First-principles data

Calculations on monoclinic Te5S (C2) (temperature: 900, bands: hse06, carriers: electrons, doping: 19) with r²SCAN's bands fitted to HSE06's (with spin-orbit coupling) yield a band gap of the bands used, in HSE06 with spin-orbit coupling of 1.22 eV.
Calculations on CdSn12Te10S3 (R3) (temperature: 300, bands: hse06, carriers: holes, doping: 19) with r²SCAN's bands fitted to HSE06's (with spin-orbit coupling) yield a band gap of the bands used, in HSE06 with spin-orbit coupling of 0.39 eV.
With r²SCAN's bands fitted to HSE06's (with spin-orbit coupling), we obtain for monoclinic Sn3TeSe2 (P21/c) (temperature: 600, bands: hse06, carriers: electrons, doping: 19) a band gap of the bands used, in HSE06 with spin-orbit coupling of 0.88 eV.
With r²SCAN's bands fitted to HSE06's (with spin-orbit coupling), we obtain for inverse perovskite LiBaH3 (temperature: 900, bands: hse06, carriers: holes, doping: 19) a band gap of the bands used, in HSE06 with spin-orbit coupling of 3.27 eV.
With r²SCAN's bands fitted to HSE06's (with spin-orbit coupling), we obtain for orthorhombic CuNbW2Te6 (Cmc21) (temperature: 600, bands: hse06, carriers: holes, doping: 19) a band gap of the bands used, in HSE06 with spin-orbit coupling of 0.58 eV.
Calculations on triclinic NaMo2O4 (P-1) (temperature: 900, bands: hse06, carriers: electrons, doping: 19) with r²SCAN's bands fitted to HSE06's (with spin-orbit coupling) yield a band gap of the bands used, in HSE06 with spin-orbit coupling of 0.78 eV.
Calculations on InGa4AlN6 (Pmm2) (temperature: 300, bands: hse06, carriers: holes, doping: 19) with r²SCAN's bands fitted to HSE06's (with spin-orbit coupling) yield a band gap of the bands used, in HSE06 with spin-orbit coupling of 2.43 eV.
With r²SCAN's bands fitted to HSE06's (with spin-orbit coupling), we obtain for tetragonal Cu3HgZn2GaSiTe8 (P-4) (temperature: 600, bands: hse06, carriers: holes, doping: 19) a band gap of the bands used, in HSE06 with spin-orbit coupling of 0.76 eV.
Calculations on cubic In4AsP3 (P-43m) with r²SCAN's bands fitted to HSE06's (with spin-orbit coupling) yield a band gap of the bands used, in HSE06 with spin-orbit coupling of 1.10 eV.
With r²SCAN's bands fitted to HSE06's (with spin-orbit coupling), we obtain for tetragonal CaSn4Te5 (I4/m) (temperature: 600, bands: hse06, carriers: electrons, doping: 19) a band gap of the bands used, in HSE06 with spin-orbit coupling of 0.71 eV.
Calculations on orthorhombic BaTa2Se4 (Pbcm) (temperature: 600, bands: hse06, carriers: holes, doping: 19) with r²SCAN's bands fitted to HSE06's (with spin-orbit coupling) yield a band gap of the bands used, in HSE06 with spin-orbit coupling of 0.79 eV.
Calculations on cubic Y4C3 (I-43d) (temperature: 600, bands: hse06, carriers: holes, doping: 19) with r²SCAN's bands fitted to HSE06's (with spin-orbit coupling) yield a band gap of the bands used, in HSE06 with spin-orbit coupling of 1.13 eV.
With r²SCAN's bands fitted to HSE06's (with spin-orbit coupling), we obtain for tetragonal Cd5OS4 (I-4m2) a band gap of the bands used, in HSE06 with spin-orbit coupling of 1.72 eV.
With r²SCAN's bands fitted to HSE06's (with spin-orbit coupling), we obtain for Cu2CdO4 (I41/a) (temperature: 900, bands: hse06, carriers: electrons, doping: 19) a band gap of the bands used, in HSE06 with spin-orbit coupling of 1.76 eV.
Calculations on monoclinic Rb2GaAlSn4 (P21) with r²SCAN's bands fitted to HSE06's (with spin-orbit coupling) yield a band gap of the bands used, in HSE06 with spin-orbit coupling of 0.76 eV.
Calculations on TlCuO (I-4m2) (temperature: 900, bands: hse06, carriers: electrons, doping: 19) with r²SCAN's bands fitted to HSE06's (with spin-orbit coupling) yield a band gap of the bands used, in HSE06 with spin-orbit coupling of 1.38 eV.
With r²SCAN's bands fitted to HSE06's (with spin-orbit coupling), we obtain for monoclinic AuAsTe (C2/c) (temperature: 600, bands: hse06, carriers: holes, doping: 19) a band gap of the bands used, in HSE06 with spin-orbit coupling of 0.58 eV.
Calculations on rhombohedral BaMg4SnSb2 (R-3m) (temperature: 900, bands: hse06, carriers: electrons, doping: 19) with r²SCAN's bands fitted to HSE06's (with spin-orbit coupling) yield a band gap of the bands used, in HSE06 with spin-orbit coupling of 0.52 eV.
With r²SCAN's bands fitted to HSE06's (with spin-orbit coupling), we obtain for tetragonal AgCuInGaTe4 (I-4) a band gap of the bands used, in HSE06 with spin-orbit coupling of 1.07 eV.
Calculations on trigonal Y3Ag2AuTe6 (P31m) (temperature: 900, bands: hse06, carriers: holes, doping: 19) with r²SCAN's bands fitted to HSE06's (with spin-orbit coupling) yield a band gap of the bands used, in HSE06 with spin-orbit coupling of 1.39 eV.
With r²SCAN's bands fitted to HSE06's (with spin-orbit coupling), we obtain for rhombohedral BiGaGe2Te6 (R3) (temperature: 600, bands: hse06, carriers: holes, doping: 19) a band gap of the bands used, in HSE06 with spin-orbit coupling of 0.74 eV.
With r²SCAN's bands fitted to HSE06's (with spin-orbit coupling), we obtain for monoclinic Na2InAlSn4 (P21) (temperature: 900, bands: hse06, carriers: electrons, doping: 19) a band gap of the bands used, in HSE06 with spin-orbit coupling of 0.59 eV.
With r²SCAN's bands fitted to HSE06's (with spin-orbit coupling), we obtain for monoclinic MgCdSe4 (P21/c) (temperature: 600, bands: hse06, carriers: holes, doping: 19) a band gap of the bands used, in HSE06 with spin-orbit coupling of 1.81 eV.
Calculations on triclinic YScTe2Se2 (P-1) (temperature: 600, bands: hse06, carriers: electrons, doping: 19) with r²SCAN's bands fitted to HSE06's (with spin-orbit coupling) yield a band gap of the bands used, in HSE06 with spin-orbit coupling of 0.91 eV.
Calculations on cubic TiPdPb (F-43m) (temperature: 600, bands: hse06, carriers: electrons, doping: 19) with r²SCAN's bands fitted to HSE06's (with spin-orbit coupling) yield a band gap of the bands used, in HSE06 with spin-orbit coupling of 0.57 eV.
With r²SCAN's bands fitted to HSE06's (with spin-orbit coupling), we obtain for trigonal CsCu3S2 (P-3m1) (temperature: 900, bands: hse06, carriers: holes, doping: 19) a band gap of the bands used, in HSE06 with spin-orbit coupling of 2.67 eV.
With r²SCAN's bands fitted to HSE06's (with spin-orbit coupling), we obtain for monoclinic SbS2 (C2/m) a band gap of the bands used, in HSE06 with spin-orbit coupling of 1.69 eV.
Calculations on cubic NaBiTeSe (F-43m) with r²SCAN's bands fitted to HSE06's (with spin-orbit coupling) yield a band gap of the bands used, in HSE06 with spin-orbit coupling of 1.14 eV.
With r²SCAN's bands fitted to HSE06's (with spin-orbit coupling), we obtain for orthorhombic Cu4MgNb2Te8 (C222) (temperature: 600, bands: hse06, carriers: holes, doping: 19) a band gap of the bands used, in HSE06 with spin-orbit coupling of 1.35 eV.
Calculations on Sr6Sn2NH (Fm-3m) (temperature: 600, bands: hse06, carriers: holes, doping: 19) with r²SCAN's bands fitted to HSE06's (with spin-orbit coupling) yield a band gap of the bands used, in HSE06 with spin-orbit coupling of 0.46 eV.
With r²SCAN's bands fitted to HSE06's (with spin-orbit coupling), we obtain for cubic Ag3Sn2Si3P6 (I-43m) (temperature: 900, bands: hse06, carriers: holes, doping: 19) a band gap of the bands used, in HSE06 with spin-orbit coupling of 0.49 eV.
Calculations on MgAs2Te2Se2 (Pnma) with r²SCAN's bands fitted to HSE06's (with spin-orbit coupling) yield a band gap of the bands used, in HSE06 with spin-orbit coupling of 0.83 eV.